Calculated properties

Compound  Symmetry  System  Functional  Remark  Result
monoclinic hafnium(IV) oxide  P2₁/c  titanium-carbon pair (Ti(Hf)–C(O)), lowest-energy configuration for each charge state  DFT-HSE06  not checked against measurements  ΔE_f (q = +4, E_F = E_VBM) at a hydrostatic volume change ΔV/V_0 = -1.5% 79 meV; ΔE_f (q = +4, E_F = E_VBM) at a hydrostatic volume change ΔV/V_0 = +1.5% -122 meV; change in defect formation energy at -2% biaxial strain in the (001) plane for charge state +4, with the Fermi level at the VBM -372 meV; change in defect formation energy at +2% biaxial strain in the (001) plane for charge state +4, with the Fermi level at the VBM -109 meV; ΔE_f (q = +4, E_F = E_VBM) at -1% strain under uniaxial stress along [100] -30 meV; ΔE_f (q = +4, E_F = E_VBM) at +1% strain under uniaxial stress along [100] 20 meV
β-Si3N4  P63/m  Y on Si's site, in its lowest form at each charge  DFT-HSE06  the supercell may bias an open shell's anisotropy; not checked against measurements  change in defect formation energy at -1.5% volumetric strain under hydrostatic deformation, charge state 0 416 meV; change in defect formation energy at +1.5% volumetric strain under hydrostatic deformation, charge state 0 -413 meV; ΔE_form (+2% biaxial strain, (001) plane, q = 0) -892 meV; formation energy at -1% strain under [100] uniaxial stress relative to the unstrained crystal, charge state 0, energetically most favourable orientation 52 meV; formation energy at +1% strain under [100] uniaxial stress relative to the unstrained crystal, charge state 0, energetically most favourable orientation -214 meV
ZrSiO4  I41/amd  N on O's site, in its lowest form at each charge  DFT-HSE06  not checked against measurements  ΔE_f (q = -1, E_F = E_VBM) at a hydrostatic volume change ΔV/V_0 = -1.5% 71 meV; ΔE_f (q = -1, E_F = E_VBM) at a hydrostatic volume change ΔV/V_0 = +1.5% -73 meV; change in defect formation energy at -2% biaxial strain in the (001) plane for charge state -1, with the Fermi level at the VBM 93 meV; change in defect formation energy at +2% biaxial strain in the (001) plane for charge state -1, with the Fermi level at the VBM -100 meV; ΔE_form (-1% strain, uniaxial stress ∥ [100], q = -1, E_F at VBM, most stable orientation) 20 meV; ΔE_form (+1% strain, uniaxial stress ∥ [100], q = -1, E_F at VBM, most stable orientation) -24 meV
bixbyite yttrium sesquioxide  -  oxygen divacancy (V(O)–V(O)), lowest-energy configuration for each charge state  DFT-HSE06  the supercell may bias an open shell's anisotropy; not checked against measurements  ΔE_f (q = -1, E_F = E_VBM) at a hydrostatic volume change ΔV/V_0 = -1.5% 55 meV; ΔE_f (q = -1, E_F = E_VBM) at a hydrostatic volume change ΔV/V_0 = +1.5% -65 meV; ΔE_f at -2% biaxial strain in the (001) plane, lowest-energy defect orientation, q = -1, E_F = E_VBM 11 meV; ΔE_f at +2% biaxial strain in the (001) plane, lowest-energy defect orientation, q = -1, E_F = E_VBM -204 meV; ΔE_form (-1% strain, uniaxial stress ∥ [110], q = -1, E_F at VBM, most stable orientation) -6 meV; ΔE_form (+1% strain, uniaxial stress ∥ [110], q = -1, E_F at VBM, most stable orientation) -36 meV
baddeleyite (zirconium(IV) oxide)  -  interstitial hydrogen (Hᵢ), lowest-energy configuration for each charge state  DFT-HSE06  not checked against measurements  ΔE_f (q = -1, E_F = E_VBM) at a hydrostatic volume change ΔV/V_0 = -1.5% 67 meV; ΔE_f (q = -1, E_F = E_VBM) at a hydrostatic volume change ΔV/V_0 = +1.5% -44 meV; change in defect formation energy at +2% biaxial strain in the (001) plane for charge state -1, with the Fermi level at the VBM -176 meV; ΔE_f (q = -1, E_F = E_VBM) at -1% strain under uniaxial stress along [100] 80 meV; ΔE_f (q = -1, E_F = E_VBM) at +1% strain under uniaxial stress along [100] -75 meV
nickel  -  scandium at a substitutional site (Sc(Ni))  RPBE  this method missed its lab check  hydrostatic strain-induced shift in formation energy at ΔV/V = -1.5% 134 meV; hydrostatic strain-induced shift in formation energy at ΔV/V = +1.5% -130 meV; strain-induced change in formation energy, (111) biaxial strain of -2% 258 meV; strain-induced change in formation energy, (111) biaxial strain of +2% -242 meV; change in defect formation energy at -1% strain under uniaxial stress along [100] 25 meV; change in defect formation energy at +1% strain under uniaxial stress along [100] -26 meV
alpha-quartz silicon(IV) oxide  -  interstitial copper (Cuᵢ), lowest-energy configuration for each charge state  DFT-HSE06  a doubtful state; not checked against measurements  ΔE_f (q = -1, E_F = E_VBM) at a hydrostatic volume change ΔV/V_0 = -1.5% 127 meV; ΔE_f (q = -1, E_F = E_VBM) at a hydrostatic volume change ΔV/V_0 = +1.5% -128 meV; change in defect formation energy at -2% biaxial strain in the (001) plane for charge state -1, with the Fermi level at the VBM 460 meV; ΔE_form (-1% strain, uniaxial stress ∥ [100], q = -1, E_F at VBM, most stable orientation) 114 meV; ΔE_form (+1% strain, uniaxial stress ∥ [100], q = -1, E_F at VBM, most stable orientation) -134 meV
CsCl-type ruthenium monoaluminide  -  substitutional copper impurity at the ruthenium site (Cu(Ru))  DFT-PBEsol  not checked against measurements  hydrostatic strain-induced shift in formation energy at ΔV/V = -1.5% -17 meV; hydrostatic strain-induced shift in formation energy at ΔV/V = +1.5% 12 meV; strain-induced change in formation energy, (001) biaxial strain of -2% -41 meV; strain-induced change in formation energy, (001) biaxial strain of +2% 6 meV; change in defect formation energy at -1% strain under uniaxial stress along [100] -5 meV; change in defect formation energy at +1% strain under uniaxial stress along [100] 2 meV
hexagonal La2O3  P-3m1  vanadium (V, which isn't a vacancy) on La's site, in its lowest form at each charge  DFT-HSE06  the supercell may bias an open shell's anisotropy; not checked against measurements  change in defect formation energy at -1.5% volumetric strain under hydrostatic deformation, charge state 0 -44 meV; change in defect formation energy at +1.5% volumetric strain under hydrostatic deformation, charge state 0 24 meV; ΔE_form (-2% biaxial strain, (001) plane, q = 0) -370 meV; ΔE_form (+2% biaxial strain, (001) plane, q = 0) 252 meV; formation energy at -1% strain under [100] uniaxial stress relative to the unstrained crystal, charge state 0, energetically most favourable orientation -30 meV; formation energy at +1% strain under [100] uniaxial stress relative to the unstrained crystal, charge state 0, energetically most favourable orientation 22 meV
aluminium nitride  -  substitutional zirconium impurity at the aluminum site (Zr(Al)), lowest-energy configuration for each charge state  DFT-HSE06  not checked against measurements  change in defect formation energy at -1.5% volumetric strain under hydrostatic deformation, charge state 0 190 meV; change in defect formation energy at +1.5% volumetric strain under hydrostatic deformation, charge state 0 -185 meV; ΔE_form (-2% biaxial strain, (001) plane, q = 0) 535 meV; ΔE_form (+2% biaxial strain, (001) plane, q = 0) -524 meV; formation energy at -1% strain under [100] uniaxial stress relative to the unstrained crystal, charge state 0, energetically most favourable orientation 74 meV; formation energy at +1% strain under [100] uniaxial stress relative to the unstrained crystal, charge state 0, energetically most favourable orientation -118 meV
rutile tin(IV) oxide  -  vacancy-gallium pair (V(O)–Ga(Sn)), lowest-energy configuration for each charge state  DFT-HSE06  the supercell may bias an open shell's anisotropy; not checked against measurements  ΔE_f (q = +2, E_F = E_VBM) at a hydrostatic volume change ΔV/V_0 = -1.5% -42 meV; ΔE_f (q = +2, E_F = E_VBM) at a hydrostatic volume change ΔV/V_0 = +1.5% 23 meV; change in defect formation energy at -2% biaxial strain in the (001) plane for charge state +2, with the Fermi level at the VBM -152 meV; change in defect formation energy at +2% biaxial strain in the (001) plane for charge state +2, with the Fermi level at the VBM 19 meV; ΔE_form (-1% strain, uniaxial stress ∥ [100], q = +2, E_F at VBM, most stable orientation) -20 meV; ΔE_form (+1% strain, uniaxial stress ∥ [100], q = +2, E_F at VBM, most stable orientation) -1 meV
fluorite-type CoSi2  Fm-3m  Ag on Co's site  DFT-PBEsol  not checked against measurements  hydrostatic strain-induced shift in formation energy at ΔV/V = -1.5% 210 meV; hydrostatic strain-induced shift in formation energy at ΔV/V = +1.5% -204 meV; strain-induced change in formation energy, (001) biaxial strain of -2% 179 meV; strain-induced change in formation energy, (001) biaxial strain of +2% -255 meV; change in defect formation energy at -1% strain under uniaxial stress along [100] 29 meV; change in defect formation energy at +1% strain under uniaxial stress along [100] -37 meV